Calculated properties

According to r²SCAN+rVV10, BiSe2 (bismuth diselenide) [P1, No. 1] has an effective mass m_n* for electrons 3° away from the a axis of 0.18 m_0, an electron effective mass at 17° from the normal to the ac plane of 0.32 m_0 and an electron effective mass at 16° from the c axis of 0.73 m_0.

At the DFT (r2SCAN) level, Cs3NbH8 [Cm] shows a m_e* at 7° from [10−1] of 1.4 m_0, a m_e*[010] of 1.7 m_0 and a m_e* at 16° from [101] of 1.9 m_0.

According to r²SCAN+U, Y3CrO6 [R-3, No. 148] has a m_e* in the ab plane of 6.9 m_0 and an electron effective mass along [001] of 5.1 m_0.

At the r²SCAN+U level, MgMnSiO5 [P-1, No. 2] shows an electron effective mass at 16° from the c axis of 6.3 m_0, an effective mass m_n* for electrons 7° away from the a axis of 9.9 m_0 and an electron effective mass at 11° from the normal to the ac plane of 15 m_0.

At the r²SCAN+rVV10 level, AuSbTe [C2/c, No. 15] shows an effective electron mass at 11° to the a* axis of 0.14 m_0, a m_e*[010] of 0.45 m_0 and an electron effective mass at 11° from the c axis of 0.53 m_0.

According to r²SCAN+rVV10, C3H4LiN7O [P-1] has a m_e* at 11° from [110] of 1.7 m_0, an effective mass m_n* for electrons 18° away from the a axis of 2.3 m_0 and an electron m* at 9° relative to the a–b plane normal of 2.5 m_0.

According to r²SCAN+U+rVV10, AgWCl6 [P-1, No. 2] has a m_e* at 10° from b of 0.70 m_0, an effective electron mass at 8° to the a* axis of 1.3 m_0 and an electron m* at 21° relative to the a–b plane normal of 1.9 m_0.

At the r²SCAN+rVV10 level, Cs4InSbBr12 [P4/mmm] shows a m_e* in the ab plane of 0.54 m_0 and an electron effective mass along [001] of 0.60 m_0.

At the DFT (r2SCAN) level, Li2LaAlO4 [I-42m, No. 121] shows a m_e* in the ab plane of 1.4 m_0 and an electron effective mass along [001] of 1.1 m_0.

According to r²SCAN+rVV10, Li3AgAt4 [I-42m, No. 121] has a m_e* in the ab plane of 0.24 m_0 and an electron effective mass along [001] of 0.26 m_0.

According to DFT (r2SCAN), Ra2AlAmO5 [P21] has a m_e*[010] of 8.0 m_0, a m_e* at 4° from [10−1] of 20 m_0 and a m_e* at 6° from [101] of 39 m_0.

At the r²SCAN+U+rVV10 level, AgFeCl5 [C2/c, No. 15] shows an electron effective mass along [001] of 0.31 m_0 and an effective electron mass along a* of 0.67 m_0.

According to DFT (r2SCAN), Cs3AgCr2O8 [P-3m1] has a m_e* in the ab plane of 8.8 m_0 and an electron effective mass along [001] of 5.3 m_0.

According to r²SCAN+rVV10, Pb2SeI2 [R-3m, No. 166] has a m_e* in the ab plane of 0.24 m_0 and an electron effective mass along [001] of 0.88 m_0.

According to r²SCAN+rVV10, Rb3H2I3 [P-1, No. 2] has a m_e* at 24° from [1−10] of 0.37 m_0, a m_e* at 20° from [110] of 0.50 m_0 and a m_e* at 11° from [011] of 0.79 m_0.

According to r²SCAN+rVV10, CsAg2CuS2 [C2/m] has a m_e*[010] of 0.39 m_0, a m_e* at 13° from [10−1] of 0.44 m_0 and a m_e* at 12° from [101] of 1.7 m_0.

According to r²SCAN+rVV10, C12H15N7O2 [P2_1/m, No. 11] has a m_e*[010] of 6.2 m_0, an effective mass m_n* for electrons 4° away from the a axis of 13 m_0 and an electron m* at 4° relative to the a–b plane normal of 42 m_0.

At the r²SCAN+rVV10 level, Cs8CmO6 [P-1, No. 2] shows a m_e* at 21° from [1−1−1] of 4.4 m_0, a m_e* at 15° from [101] of 13 m_0 and an electron effective mass at 8° from the normal to the ac plane of 14 m_0.

At the r²SCAN+U level, Co6O5F7 [P1, No. 1] shows a m_e* at 22° from [1−1−1] of 2.1 m_0, a m_e* at 27° from [1−10] of 3.1 m_0 and a m_e* at 24° from [110] of 7.5 m_0.

According to r²SCAN+rVV10, PbSn2Br6 [R-3m, No. 166] has a m_e* in the ab plane of 0.34 m_0 and an electron effective mass along [001] of 9.2 m_0.

At the DFT (r2SCAN) level, TiNb2O7 (titanium niobate) [Cm, No. 8] shows a m_e*[010] of 0.47 m_0, an electron effective mass at 8° from the c axis of 1.2 m_0 and an effective electron mass at 8° to the a* axis of 2.9 m_0.

According to r²SCAN+rVV10, YHIBr [R3m, No. 160] has a m_e* in the ab plane of 1.4 m_0 and an electron effective mass along [001] of 0.67 m_0.

According to r²SCAN+rVV10, C8H5ClN4 [P-1] has a m_e* at 3° from b of 2.1 m_0, an electron m* at 15° relative to the a–b plane normal of 7.0 m_0 and an effective mass m_n* for electrons 17° away from the a axis of 10 m_0.

According to r²SCAN+rVV10, C9H6O7Sr [P-1] has an effective electron mass at 7° to the a* axis of 5.8 m_0 and a m_e* at 2° from b of 13 m_0.